Calculated properties

compound, symmetry, system, theory, remark, result
Al12Ni, "Im-3, No. 204", -, HSE06 hybrid DFT, doubtful: it includes the strain energy of another functional's geometry, ΔEf -0.05 eV/atom
YPt2B2C, I4/mmm, "neutral C interstitial, 30-atom cell", DFT-LDA, -, "near-Fermi-level density of states (DOS, window half-width ≈ 0.4 eV) 0.277 states/eV per atom"